First-principles data

a free-standing (100) slab of monoclinic (P21/c) ZrO2 with 6 cation layers (with 1 × (O replaced by NH) on each face per 28 Å² cell) was studied in HSE06 on r²SCAN+rVV10 geometries (remark: not checked against measurements), where its surface energy per unit area (mean of both faces, relative to the crystal and free NH3 and H2O at 0 K) equals 2.24 J/m2, its energy above the monoclinic bulk (space group P21/c), with NH3 and H2O referenced to the free molecules at 0 K equals 646.0 meV per cation and its ΔE_rxn of the bare slab with NH3, evolving H2O, per O exchanged for NH (negative if exothermic) equals 1.068 eV. Within r²SCAN+rVV10, an unsupported 6-cation-layer (010) slab cleaved from ferroelectric o-Hf0.5Zr0.5O2 (Pca21) (polar axis c, Hf and Zr in alternate planes, 2×1 cell, bare) (remark: not checked against measurements) is found to have a surface energy per unit area (mean of both faces) of 2.04 J/m2, a relative energy ΔE referenced to monoclinic P21/c bulk of 601.1 meV per cation, a bulk energy difference ΔE, parent phase minus monoclinic (P21/c) phase of 38.7 meV per cation and an unsigned vacuum potential jump ΔV_vac between opposite faces of 0.00 eV.